Calculated properties

ordered AlP₀.₅Sb₀.₅ (R3m), ε_biax = +1.6% in the (0001) plane, all other strains zero / hybrid DFT (HSE06) / calculated VBM–CBM gap 1.0 eV
MgAgAs-type SnAuSc / RPBE (remark: doubtful: the gap is so narrow that the bands may be crossed or inverted) / calculated VBM–CBM gap 0.1 eV
GeBi₄Te₇ (P-3m1), -3% equibiaxial strain in (0001) / DFT (PBE) / calculated VBM–CBM gap 0.5 eV; vs experiment: unstrained GeBi4Te7 (P-3m1): band gap = 0.22 eV (0 K)
Ga₈TaTi₄Sc (C2/m) / WC / calculated VBM–CBM gap 0.0 eV